## Ti$_{2}$CN (R$\bar{3}$m, no. 166), substitutional B impurity at the C site (B$_{C}$), 1 in 7
LDA results
substitution energy: 0.99 eV